{"formula": "the reactant complex of the gas-phase protolysis WBr5 + H2O2 → W(OOH)Br4 + HBr", "case": "doublet", "xc": "PW6B95-D3(BJ)//ωB97X-D3(BJ)", "remark": "not checked against measurements; strong spin-orbit coupling is left out", "ΔH_298 with respect to the isolated reactants [kJ mol⁻¹]": -56.0}
{"formula": "the product complex of the gas-phase ligand exchange MoF5 + AlI3 → MoF4I + AlFI2", "case": "doublet", "xc": "r2SCAN-D4//ωB97X-D3(BJ)", "remark": "not checked against measurements", "ΔH_298 with respect to the isolated reactants [kJ mol⁻¹]": -187.7}